Simulation summary

formula & functional & remark & result \\
\hline
crystalline RhW/a-HfO₂ interface, with 2 O/nm² at the interface & r2SCAN & a learned potential made the glass & metal work function after separation from the dielectric 5.209 eV; work of separation with slabs frozen at the interface geometry 2.547 J/m^2 \\
crystalline W₃TiN₄/a-ZrO₂ interface, with 2 O/nm² at the interface & r2SCAN & a learned potential made the glass & metal work function after separation from the dielectric 4.869 eV; work of separation with slabs frozen at the interface geometry 3.618 J/m^2 \\
CoTl/a-HfO₂ interface & r2SCAN & a learned potential made the glass & metal work function after separation from the dielectric 3.653 eV; work of separation with slabs frozen at the interface geometry 0.327 J/m^2 \\
FeW/a-HfO₂ interface & r2SCAN & a learned potential made the glass & metal work function after separation from the dielectric 4.288 eV; work of separation with slabs frozen at the interface geometry 2.987 J/m^2 \\
Ca on amorphous ZrO2 & r2SCAN & a learned potential made the glass & metal work function after separation from the dielectric 2.894 eV \\
crystalline Zr3HfN4 on amorphous HfO2 with 7 O/nm² between them & r2SCAN & a learned potential made the glass & metal work function after separation from the dielectric 5.036 eV \\
CoW/a-HfO₂ interface & r2SCAN & a learned potential made the glass & metal work function after separation from the dielectric 4.445 eV; work of separation with slabs frozen at the interface geometry 2.735 J/m^2 \\
crystalline ScWN₂/a-ZrO₂ interface, with 4.5 O/nm² at the interface & r2SCAN & a learned potential made the glass & metal work function after separation from the dielectric 5.457 eV \\